Calculated properties

With r2SCAN+rVV10, we obtain for Pca2₁ ZrO2 with 3.12% Sr on cation sites, compensated by vacancies on 1.56% of O sites ((001) film at +3% biaxial strain, one quasi-random Zr31SrO63 cell, uniform polarization reversal with the polar and spacer layers swapping roles) a mean anion displacement relative to the cations of 0.442 Å and an effective charge per anion over the polarisation reversal path of -1.83 e. Calculations on an In atom (bonded to 6 O; 3.99 Å from the defect) at interstitial H (charge -1; as a hydroxyl; nearest metals Ga at 2.3 Å, Ga at 2.4 Å, Ga at 2.5 Å, In at 2.5 Å and In at 2.8 Å) in amorphous In-Ga-Zn oxide (In:Ga:Zn = 2:3:1) with HSE06 on r2SCAN geometries (remark: such values missed their lab check, which had only other elements; a learned potential made the glass; it may ionize in a larger cell; metals trap two of the electrons, and in HSE06 such forms are almost never as stable as charge +1; the sign means little, as η is near 1) yield a C_Q(¹¹⁵In) of 133 MHz. With harmonic transition-state theory on RPBE//rev-vdW-DF2, we obtain for the elementary step cyclo[C(CH3)CH2CH2CH2CH2]* → cyclo[C(CH3)CH2CH2CH2CH]* + H* on the Ir(211) surface a log10 k_fwd (s⁻¹) at 200 °C of 12.9, a log10 k_fwd (s⁻¹) at 300 °C of 12.9, a log10 k_fwd (s⁻¹) at 400 °C of 12.9 and a log10 of the backward rate constant in site⁻¹ s⁻¹ at 300 °C and unit coverages of 3.9. Calculations on a Zn atom (bonded to 4 O; 3.77 Å from the defect) at an O vacancy holding one H (charge +1; as H on metal; the missing O was bonded to 2 Ga and 2 Zn; nearest metals Ga at 1.8 Å, Ga at 2.3 Å, Zn at 2.3 Å, Zn at 2.5 Å and Zn at 3.2 Å) in a-In–Ga–Zn–O with cation ratio In:Ga:Zn = 1:3:6 with r2SCAN (remark: not checked against measurements; a learned potential made the glass; without the cell's charged background, about 0.2 eV higher per unit of positive charge; with the core hole its sign may differ) yield an initial-state Zn 1s core-level binding energy shift relative to the Zn average in the defect-free film of 0.45 eV and an initial-state Zn 1s core-level binding energy shift relative to the same atom in the defect-free structure of 0.16 eV. Calculations on aqueous-phase Si-C bond scission by acidic hydrolysis (H3O⁺) in the Si(OH)F2-CH2SiH3 cluster model of SiC or SiCO (3 further explicit waters, etchant at 1 mol/L, associative path) with ωB97M-V/SMD//B3LYP-D4 (remark: this method missed its lab check; probably too high, as the hydronium must stay beside the bond) yield an E_el(reactant complex) − E_el(separated reactants) of -32.4 kJ/mol, an electronic energy of TS1 (Si–O bond formation) relative to the isolated reactants of -12.3 kJ/mol, a second-transition-state electronic energy ΔE measured from the isolated reactants (Si–C bond scission accompanied by 3 H transfers) of 120.3 kJ/mol and an electronic energy of the product complex relative to the isolated reactants of -96.6 kJ/mol. With RPA+rSE@PBEsol//r2SCAN+rVV10, we obtain for AlCl3 adsorbed on the hydroxylated monoclinic ZrO2 (-111) surface (4.5 bridging OH/nm²) (coverage 0.75 per nm², intact) (remark: not checked against measurements; counts from the monomer, though the vapour can be largely dimers; a bond of the surface opens) a binding energy to the surface (negative if bound) of -3.42 eV. Calculations on Ir_Si in α-quartz SiO2 (net spin 1 μB at charge +2 and 0 μB at charge +1) with r2SCAN (remark: one charge would lose its carrier to a band) yield a generalized coordinate change ΔQ, charge states +2/+1 of 3.47 amu^½ Å and a max. atomic displacement, +2/+1 of 0.31 Å. Calculations on interstitial Y in diamond cubic Si in Fd-3m (in its lowest form at each charge) with DD-r2SCAN yield a relaxation volume of the defect with charge +2, electron chemical potential at the VBM of 26.0 Å³, a relaxation volume for q = +2, E_F at the CBM of 20.5 Å³, a change in formation energy per unit tensile biaxial strain in the (001) plane for charge state +2 with the Fermi level at the valence band maximum of -203 meV/%, a lowest slope of formation energy vs. tensile strain among defect orientations, uniaxial stress along [110], charge +2, Fermi level at the valence band maximum of -98 meV/% and a maximum strain derivative of the defect formation energy over orientations, uniaxial tension along [110], charge state +2, Fermi level at the VBM of -92 meV/%. With r2SCAN, we obtain for an O vacancy near the interface of amorphous Al2O3 on amorphous InGaZn4O7 (6.7 Å into the amorphous InGaZn4O7 from interface 2, total charge +1, reaction: H in the O vacancy → the vacancy + H on a nearby anion) (remark: one path at one site in one model; the products have a lower arrangement; only H's modes are counted; not checked against measurements) a ΔZPE of the forward barrier for H of -0.061 eV, a ΔZPE of the forward barrier for D of -0.043 eV, a change in reverse barrier height due to zero-point energy, H case of -0.189 eV, a ΔZPE‡_rev (D) of -0.134 eV, a change in reaction energy due to zero-point energy, for hydrogen of 0.128 eV and a zero-point energy contribution to ΔE of reaction, with deuterium of 0.091 eV. Calculations on gas-phase ligand exchange between Ga(CH3)3 and SiCl4 to form Ga(CH3)2Cl and SiCl3CH3 with PW6B95-D3(BJ)//ωB97X-D3(BJ) (remark: not checked against measurements) yield an enthalpy of reaction at 298 K of -83.2 kJ/mol. With rev-vdW-DF2//r2SCAN+rVV10, we obtain for the reaction Ni(CO)4 → Ni(CO)3* + CO* (dissociative adsorption) on Ru(0001) clean surface (1.01 nm² cell) (remark: not checked against measurements) a reaction energy relative to the separated reactants, product at the best site found of -4.10 eV. With r2SCAN, we obtain for an O atom (bonded to 2 Ga and 1 Zn; 3.00 Å from the defect) at an O vacancy holding two H (charge +2; as one H on metal and a hydroxyl; the missing O was bonded to 1 In, 1 Ga and 1 Zn; nearest metals Ga at 1.8 Å, In at 2.1 Å, Zn at 2.6 Å, Ga at 3.1 Å and Zn at 3.8 Å) in InGaZnO4 in a low-density amorphous state at 4.75 g/cm³ (remark: not checked against measurements; a learned potential made the glass; without the cell's charged background, about 0.2 eV higher per unit of positive charge; with the core hole its sign may differ) an initial-state O 1s core-level binding energy shift relative to the O average in the defect-free film of 0.77 eV and an initial-state O 1s core-level binding energy shift relative to the same atom in the defect-free structure of 0.30 eV.